Simulation summary

Within LAK on r2SCAN+rVV10 geometries, HfS2 (P-3m1) with 4.17% of the Hf sites occupied by V (6.2×10²⁰ cm⁻³) (layered bulk crystal, periodic neutral dopants, pristine r2SCAN+rVV10 cell, no SOC) (remark: not checked against measurements) is found to have a calculated mean energy of the second-lowest spin-majority V d level within the gap, measured from the valence-band maximum of 0.82 eV, a calculated bottom of the second-lowest majority-spin V d level in the gap (above the valence band edge) of 0.78 eV, a calculated top of the second-lowest majority-spin V d level in the gap (above the valence band edge) of 0.83 eV, a percentage occupation of the second-lowest majority-spin V d-derived level in the band gap of 0.0 % and a share on V of the second-lowest majority-spin V d level in the gap of 80 %.